DFT results

We ran rev-vdW-DF2 on ZnS₂C₂Te₆F₆ (R-3) and found that its energy of formation is -0.6 eV per atom.